Within two-component LDA, K₂PoO₃ (Cm) is found to have a bulk positron lifetime of 201 ps.
Within two-component LDA, cesium copper selenide (CsCu₃Se₂) (C2/c) is found to have a bulk positron lifetime of 283 ps.